Computed values

## SrCuMnTe3 (P21/m)
MACE-MPA-0 (machine-learned potential) results
bulk modulus: 35 GPa

## Y2RuCo (Fm-3m, no. 225)
SevenNet-l3i5 (machine-learned potential) results
bulk modulus: 87 GPa